- Al$_3$Te$_4$ in R$\bar{3}$m: r2SCAN+rVV10 minimum Al–Te interatomic distance 2.68 Å